At the GFN1-xTB (tight binding) level, TaSi4C5 in R3m, #160 shows a D(E) averaged from about 0.2 eV below to about 0.2 eV above E_F of 0.375 states/eV per atom.